Ti2GeC MAX phase [P63/mmc] by DFT-r2SCAN -> defect-free London length λL calculated with r2SCAN, including the spin-orbit correction if any 49 nm, clean-limit coherence length (r2SCAN, with any SOC correction) 2860 nm, electron–phonon coupling constant times mean square phonon energy (r2SCAN, including any spin–orbit correction) 466 meV², logarithmic average phonon frequency ω_log 24.6 meV
LaBa2O3 [Immm, #71] by DFT-r2SCAN -> defect-free London length λL calculated with r2SCAN, including the spin-orbit correction if any 61 nm, clean-limit coherence length (r2SCAN, with any SOC correction) 1032 nm, electron–phonon coupling constant times mean square phonon energy (r2SCAN, including any spin–orbit correction) 253 meV², logarithmic moment ω_log of the Eliashberg spectral function at the r2SCAN level, after any spin-orbit correction 18.8 meV, depairing current density Jd of the defect-free crystal 2.65 MA/cm²
beta′-AgZn [Pm-3m] by DFT-r2SCAN -> defect-free London length λL calculated with r2SCAN, including the spin-orbit correction if any 24 nm, clean-limit coherence length (r2SCAN, with any SOC correction) 10448 nm, electron–phonon coupling constant times mean square phonon energy 58.2 meV², logarithmic moment ω_log of the Eliashberg spectral function at the r2SCAN level, after any spin-orbit correction 9.1 meV
In6YLa [P4/mmm, #123] by DFT-r2SCAN -> defect-free London length λL calculated with r2SCAN, including the spin-orbit correction if any 41 nm, clean-limit coherence length (r2SCAN, with any SOC correction) 897 nm, electron–phonon coupling constant times mean square phonon energy (r2SCAN, including any spin–orbit correction) 73 meV², logarithmic moment ω_log of the Eliashberg spectral function at the r2SCAN level, after any spin-orbit correction 10.4 meV
Ag3Li13 [Amm2, #38] by DFT-r2SCAN -> defect-free London length λL calculated with r2SCAN, including the spin-orbit correction if any 44 nm, clean-limit coherence length (r2SCAN, with any SOC correction) 1971 nm, electron–phonon coupling constant times mean square phonon energy (r2SCAN, including any spin–orbit correction) 239 meV², logarithmic average phonon frequency ω_log 14.8 meV
Er3Pd2CuIn3 [P-62m] by DFT-r2SCAN -> defect-free London length λL calculated with r2SCAN, including the spin-orbit correction if any 57 nm, clean-limit coherence length (r2SCAN, with any SOC correction) 875 nm, electron–phonon coupling constant times mean square phonon energy (r2SCAN, including any spin–orbit correction) 68 meV², logarithmic moment ω_log of the Eliashberg spectral function at the r2SCAN level, after any spin-orbit correction 10.3 meV, Bc(0 K) 5 mT
Al2V3C [P4132, #213] by DFT-r2SCAN -> defect-free London length λL calculated with r2SCAN, including the spin-orbit correction if any 115 nm, clean-limit coherence length (r2SCAN, with any SOC correction) 432 nm, electron–phonon coupling constant times mean square phonon energy (r2SCAN, including any spin–orbit correction) 475 meV², logarithmic average phonon frequency ω_log 30.4 meV
V4SiC2 [Cmcm, #63] by DFT-r2SCAN -> defect-free London length λL calculated with r2SCAN, including the spin-orbit correction if any 89 nm, ξ0 (clean limit) 812 nm, electron–phonon coupling constant times mean square phonon energy (r2SCAN, including any spin–orbit correction) 570 meV², logarithmic moment ω_log of the Eliashberg spectral function at the r2SCAN level, after any spin-orbit correction 30.0 meV
Li10BaMg2 [Fmmm] by DFT-r2SCAN -> defect-free London length λL calculated with r2SCAN, including the spin-orbit correction if any 58 nm, clean-limit coherence length (r2SCAN, with any SOC correction) 3053 nm, electron–phonon coupling constant times mean square phonon energy (r2SCAN, including any spin–orbit correction) 164 meV², logarithmic moment ω_log of the Eliashberg spectral function at the r2SCAN level, after any spin-orbit correction 14.2 meV, Bc(0 K) 1 mT
In3Pd2Ba [Cmcm, #63] by DFT-r2SCAN -> defect-free London length λL calculated with r2SCAN, including the spin-orbit correction if any 68 nm, clean-limit coherence length (r2SCAN, with any SOC correction) 576 nm, electron–phonon coupling constant times mean square phonon energy (r2SCAN, including any spin–orbit correction) 59 meV², logarithmic moment ω_log of the Eliashberg spectral function at the r2SCAN level, after any spin-orbit correction 8.7 meV
InPd2Dy2 [P4/mbm, #127] by DFT-r2SCAN -> defect-free London length λL calculated with r2SCAN, including the spin-orbit correction if any 62 nm, clean-limit coherence length (r2SCAN, with any SOC correction) 3855 nm, electron–phonon coupling constant times mean square phonon energy (r2SCAN, including any spin–orbit correction) 45 meV², logarithmic average phonon frequency ω_log 9.4 meV
Rh3Ca2Ge [R-3m, #166] by DFT-r2SCAN -> defect-free London length λL calculated with r2SCAN, including the spin-orbit correction if any 56 nm, clean-limit coherence length (r2SCAN, with any SOC correction) 2209 nm, electron–phonon coupling constant times mean square phonon energy (r2SCAN, including any spin–orbit correction) 104 meV², logarithmic moment ω_log of the Eliashberg spectral function at the r2SCAN level, after any spin-orbit correction 14.7 meV
V3GaC2 [P63/mmc] by DFT-r2SCAN -> defect-free London length λL calculated with r2SCAN, including the spin-orbit correction if any 65 nm, clean-limit coherence length (r2SCAN, with any SOC correction) 1351 nm, electron–phonon coupling constant times mean square phonon energy (r2SCAN, including any spin–orbit correction) 943 meV², logarithmic average phonon frequency ω_log 39.3 meV
InZr3 [Pm-3m, #221] by DFT-r2SCAN -> defect-free London length λL calculated with r2SCAN, including the spin-orbit correction if any 63 nm, clean-limit coherence length (r2SCAN, with any SOC correction) 1063 nm, electron–phonon coupling constant times mean square phonon energy (r2SCAN, including any spin–orbit correction) 110 meV², logarithmic moment ω_log of the Eliashberg spectral function at the r2SCAN level, after any spin-orbit correction 14.6 meV
GaZr3N [Cmcm, #63] by DFT-r2SCAN -> defect-free London length λL calculated with r2SCAN, including the spin-orbit correction if any 61 nm, clean-limit coherence length (r2SCAN, with any SOC correction) 1089 nm, electron–phonon coupling constant times mean square phonon energy (r2SCAN, including any spin–orbit correction) 267 meV², logarithmic moment ω_log of the Eliashberg spectral function at the r2SCAN level, after any spin-orbit correction 20.6 meV, depairing current density Jd of the defect-free crystal 2.51 MA/cm²
C40 NbSi2 [P6222, #180] by DFT-r2SCAN -> defect-free London length λL calculated with r2SCAN, including the spin-orbit correction if any 66 nm, clean-limit coherence length (r2SCAN, with any SOC correction) 2106 nm, electron–phonon coupling constant times mean square phonon energy (r2SCAN, including any spin–orbit correction) 365 meV², logarithmic average phonon frequency ω_log 28.5 meV